First-principles data

Sc2Pt2CuZn (Ibam) by r2SCAN → imaginary part of the interband dielectric function at 0.5 eV 47, imaginary part of the interband dielectric function at 0.75 eV 43, imaginary part of the interband dielectric function at 1 eV 40, imaginary part of the interband dielectric function at 1.25 eV 29, imaginary part of the interband dielectric function at 1.5 eV 22, imaginary part of the interband dielectric function at 2 eV 20
CuFe5(PO4)6 (R3) by r2SCAN+U → formation energy relative to the convex hull 70 meV atom⁻¹, mass density 3.57 g/cm³
GaCaBaGeN (P21/m) by r2SCAN → avg. Bader charge (Ba) 1.30 e, avg. Bader charge (Ca) 1.45 e, avg. Bader charge (Ga) 0.33 e, avg. Bader charge (Ge) -1.31 e, avg. Bader charge (N) -1.77 e
SO2ClF (Pca21) by r2SCAN+rVV10 → number of electrons in occupied 2p states per F atom 5.4, fluorine 2p band centre (filled states only, valence band top at zero) -4.79 eV
CuTiSi2 (P4/nmm) by r2SCAN → CIE L* 77, CIELAB a* 3, b* coordinate in CIELAB colour space 2, C* (CIELAB color) 4
CsGeSbBr6 (P312) by r2SCAN+rVV10 shifted to the HSE06 gap → RI at 589 nm (polarization ⊥ c) 2.20, c-axis refractive index at 589 nm 2.16
Sr2CdZrS5 (Cmc21) by r2SCAN → r2SCAN band gap without spin-orbit coupling 1.42 eV
ZnThAsN (R-3m) by r2SCAN → mn* parallel to the (001) plane 0.66 m_0, electron effective mass me* along the c direction 0.33 m_0
ZnCo5Mn4 (P4/mmm) by r2SCAN → highest spin moment in any atom-centred sphere 3.02 μB
Sc2ZrCo4Ge4 (Immm) by r2SCAN → avg. Bader charge (Sc) 1.55 e, avg. Bader charge (Zr) 1.58 e, avg. Bader charge (Co) -0.29 e, avg. Bader charge (Ge) -0.88 e
HfNiRuAl (F-43m) by r2SCAN → net magnetization 0.10 T, spin polarization at the Fermi level -19 %
Ga3ZnSc3Ge2 (P-62m) by r2SCAN → principal EFG component Vzz at the Sc site 1.22 ×10²¹ V/m², EFG asymmetry parameter η at the Sc site 0.12, magnitude of CQ(Sc) 6.49 MHz, max. NQR freq. (Sc) 1.39 MHz, principal EFG component Vzz at the Zn site -1.91 ×10²¹ V/m², EFG asymmetry parameter η at the Zn site 0.00
Ag3(AsF6)F6 (P-1) by HSE06 → computed VBM–CBM gap 1.57 eV
RhOsCsP2 (I-4m2) by r2SCAN → N(EF) with SOC 0.26 per eV per atom
Pt2AgO6 (P-31m) by r2SCAN → net spin moment 0.00 μB per atom
Ca2PoF2 (I4/mmm) by r2SCAN → mean atoms-in-molecules (AIM) basin volume for Ca 13.1 Å³, mean atoms-in-molecules (AIM) basin volume for Po 47.4 Å³, mean atoms-in-molecules (AIM) basin volume for F 13.9 Å³